Calculated properties

formula	case	theory	remark	result
Si(100)-(2×1), with one F on each dimer atom	etch step (*Si)2(*SiF)SiF + CF2(g) → (*Si)(*SiF)SiF-CF2-*Si (CF2 inserting into the Si-Si back bond), 1.18 nm² cell	HSE06-D3(BJ)//r2SCAN+rVV10 with a ωB97M-V cluster correction	not checked against measurements	adsorption energy of the pre-reaction complex (negative if exothermic) -0.25 eV; E_rxn (product minus isolated reactants) -1.60 eV
(101) surface of α-cristobalite SiO2 with 4.9 Q³ silanols per nm²	reaction Y-O-H* + TiCl4 → Y-O-TiCl3* + HCl (next cycle's ligand exchange; following O-H* + YCp3 → O-Y(C5H5)2* + CpH and then O-Y(C5H5)2* + H2O → O-Y(C5H5)(OH)* + CpH and then O-Y(C5H5)(OH)* + H2O → O-Y(OH)2* + CpH; the grafted Y is bonded to three O and one OH of the surface), computational cell spanning 1.63 nm^2	rev-vdW-DF2//r2SCAN+rVV10	not checked against measurements; a surface group had already gained or lost an atom, unlike in the equation; the starting fragment isn't quite the equation's	energy of adsorption of the unreacted species (exothermic taken as negative) -1.78 eV; ΔE from infinitely separated reactants to infinitely separated products -0.88 eV; reaction energy from separated reactants to separated products at the most favorable site found -1.07 eV; E(adsorbed products before desorption) − E(separated reactants) -1.30 eV; desorption energy of the gaseous byproduct 0.42 eV
NH2/NH-terminated β-Si3N4(0001) (6.0 and 6.0 nm⁻², respectively)	reaction N-H* + SiH2Me2 → N-SiHMe2* + H2 (first ligand exchange), computational cell spanning 1.50 nm^2	RPBE//r2SCAN+rVV10	not checked against measurements	energy of adsorption of the unreacted species (exothermic taken as negative) 0.18 eV; ΔE from infinitely separated reactants to infinitely separated products -0.04 eV; reaction energy from separated reactants to separated products at the most favorable site found -0.14 eV; E(adsorbed products before desorption) − E(separated reactants) -0.02 eV; desorption energy of the gaseous byproduct -0.02 eV
H-Ge(111) surface with each top Ge atom singly terminated	etch step (*Ge)3GeH + CF3(g) → (*Ge)3Ge• + CHF3(g) (CF3• taking H), lateral cell size: 1.25 nm²	HSE06-D3(BJ)//r2SCAN+rVV10	not checked against measurements	adsorption energy of the pre-reaction complex (negative if exothermic) -0.13 eV; relative energy of the separated products (separated reactants = 0) -1.53 eV; ΔE_rxn from isolated reactants to adsorbed products (before desorption) -1.69 eV; desorption energy E_des of the volatile product 0.16 eV
surface-fluorinated monoclinic ZrO2(-111) (F coverage: 18.0 atoms/nm²)	ligand transfer F* + Al(C2H5)3 → C2H5* + AlF(C2H5)2, which hands C2H5 to a top Zr atom (originally bonded to 5 F and 3 O), in-plane supercell area: 1.33 nm2	r2SCAN+rVV10	not checked against measurements; the starting site has a lower form; the surface is metastable, as it has a lower form	adsorption energy of the unreacted molecule (negative = exothermic) -0.95 eV; ΔE_r from isolated reactants to desorbed products 0.07 eV; energy of reaction from the isolated reactants to the adsorbed products, without desorption -1.44 eV; desorption energy of the product molecule 1.52 eV
hydroxylated α-Al2O3(0001) with 15.3 bridging OH/nm²	reaction Fe(CO)5 → Fe(CO)4* + CO (neutral ligand's displacement), 1.37 nm² simulation cell	rev-vdW-DF2//r2SCAN+rVV10	not checked against measurements	precursor-state adsorption energy before reaction (negative = bound) -0.47 eV; reaction energy after desorption of the gaseous product, relative to the separated reactants 0.76 eV; energy of reaction from isolated reactants to adsorbed products, before any product desorbs 0.55 eV; desorption energy E_des (gaseous product) 0.21 eV
hydrogen-passivated Si0.5Ge0.5(100)-2×1 surface with a single H bonded to every dimer atom	etch step (*Ge)2(*SiH)Ge• + CH3F(g) → (*Ge)2(*SiH)GeF + CH3(g) (the dangling bond taking F from CH3F), lateral cell size: 1.22 nm²	RPBE//r2SCAN+rVV10	not checked against measurements; one random arrangement of the alloy	adsorption energy of the pre-reaction complex (negative if exothermic) 0.16 eV; relative energy of the separated products (separated reactants = 0) 0.15 eV; ΔE_rxn from isolated reactants to adsorbed products (before desorption) 0.43 eV; desorption energy E_des of the volatile product -0.28 eV
hydroxylated wurtzite ZnO(0001), with 5.6 bridging OH per nm²	reaction OH* + phenol → OPh* + H2O (surface group's replacement), 1.08 nm² cell	r2SCAN+rVV10	not checked against measurements; the polar slab has an unscreened field	precursor-state adsorption energy before reaction (negative = bound) -1.05 eV; reaction energy at the most stable site found, from separated reactants to separated products -0.55 eV